rMS-RPBEl predicts that Ga_{In} in orthorhombic InLaO3 (doped with 25% gallium) has a theoretical largest eigenvalue gap in the neighborhood of the Fermi level of 3.253 eV and a theoretical E_LUMO − E_HOMO of 3.253 eV.
DFT (PBEsol) gives a (110) slab of MnNb4Ta3 in P4/mmm (d_slab = 4.5 Å) a specific surface energy of 2.50 J/m².
DFT (PBEsol) gives a (100) slab of Bi2MgSr2 in Cmc21 (d_slab = 9.7 Å) a theoretical bandgap energy of 0.35 eV.
DD-r²SCANH gives a neutral K vacancy in K2LiAs in Cmcm (32-atom cell) a theoretical largest eigenvalue gap in the neighborhood of the Fermi level of 1.108 eV and a maximum site-projected spin moment of 0.210 μB.
HSE12s predicts that Ca_{Hf} (14-fold site) in AlHf3N in Cmcm (doped with 5.56% calcium) has a DOS near EF (about ±0.4 eV) of 0.402 states/eV per atom.
HISS predicts that FeO3Sr2 in Immm has a maximum site-projected spin moment of 3.535 μB. As measured, FeO3Sr2 (phase not stated) has an ordered moment of 3.1 μB (for Fe).
PET-OMAD-S+D3(BJ) (machine-learned potential) predicts that Al3Ga2InP6 in R3 has a V/N of 20.5 Å³ per atom.
DFT (r2SCAN) predicts that the (001) surface of In5Sn2 in C2/m (22.1 Å film) (remark: doubtful: it includes the strain energy of another functional's geometry) has a specific surface energy of 0.38 J/m².
DFT (r2SCAN) gives AlAs2Ga3Sb2 in C2 a theoretical largest eigenvalue gap in the neighborhood of the Fermi level of 0.385 eV and a theoretical E_LUMO − E_HOMO of 0.385 eV.
DFT (r2SCAN) predicts that Co_{Nb} in rhombohedral perovskite KNbO3 (1-in-7 replacement) has a net spin magnetization integrated over the cell of 4 μB and a maximum site-projected spin moment of 2.529 μB.
DFT (LDA) predicts that a (101) slab of Br4Cu2Zn in I-42m (d_slab = 5.0 Å) (remark: doubtful: it includes the strain energy of another functional's geometry) has a specific surface energy of 0.24 J/m².
DFT (r2SCAN) predicts that a (010) slab of Co6Ga5Ge in Cmmm (d_slab = 6.0 Å) has a theoretical bandgap energy of 0.00 eV.